First-principles data

crystal & theory & remark & result \\
\hline
F migration along the Σ9 (221)[1-10] symmetrical tilt grain boundary in fcc Rh & RPBE & the same calculation in r2SCAN missed its lab check & energy of the substitutional F above the most stable state of F there 0.00 eV; energy of the pair of substitutional F and a vacancy on Rh sites above the most stable state of F there 0.80 eV; energy of the interstitial F above the most stable state of F there 0.49 eV \\
F diffusion along the Σ5 (001) twist grain boundary in bcc Mo & DFT (PBEsol) & the same calculation in r2SCAN missed its lab check & energy of the substitutional F above the most stable state of F there 0.49 eV; energy of the interstitial F above the most stable state of F there 0.00 eV \\
F diffusion along the Σ7 (21-30)[0001] symmetric tilt grain boundary in hcp Ru & DFT (PBEsol) & the same calculation in r2SCAN missed its lab check & energy of the substitutional F above the most stable state of F there 0.00 eV; energy of the pair of substitutional F and a vacancy on Ru sites above the most stable state of F there 0.60 eV; energy of the interstitial F above the most stable state of F there 0.08 eV \\